DFT results

Calculations on Au6AlSe2 [P21/m] with r²SCAN (remark: on (001)) yield a potential of zero charge in r2SCAN of 1.52 V and a double layer's capacitance in r2SCAN of 14.1 μF/cm².